Simulation summary

## Br2 adsorbed on a bare RuAl(110) slab, coverage 1.00 per nm², reacted: split into 2 × Br (on Ru), 1 Br-Br bond opened
RPBE results
remark: the same calculation in r2SCAN+rVV10 missed its lab check
reactive adsorption energy relative to the gas-phase molecule (negative = exothermic): -3.57 eV

## SiH2Cl2 on the 0.25 ML hcp-O (2×2) precovered Ru(0001) surface, coverage 0.99 per nm², reacted: split into SiHCl (on O and Ru), H (on Ru) and Cl (on Ru), 1 Si-H and 1 Si-Cl bonds opened
r2SCAN+rVV10 results
remark: not checked against measurements; other products may be lower
reactive adsorption energy relative to the gas-phase molecule (negative = exothermic): -2.71 eV

## H2Se adsorbed on a bare NiAl(110) slab, coverage 1.08 per nm², reacted: split into Se (on Al and Ni) and 2 × H (on Ni), 2 Se-H bonds opened
vdW-DF2 results
remark: the same calculation in r2SCAN+rVV10 missed its lab check; other products may be lower
reactive adsorption energy relative to the gas-phase molecule (negative = exothermic): -1.77 eV

## atomic N adsorbed on bare rutile SnO2(110), coverage 0.78 per nm², reacted: NO (with O from the surface, on Sn)
RPBE-D3//r2SCAN+rVV10 results
remark: not checked against measurements; depends on the slab's thickness; other products may be lower
reactive adsorption energy relative to the gas-phase molecule (negative = exothermic): -2.55 eV